Calculated properties

Σ15 (5-12)[11-2] symmetric tilt grain boundary in fcc Au
functional: r²SCAN
minimum Au-Au distance: 2.70 angstrom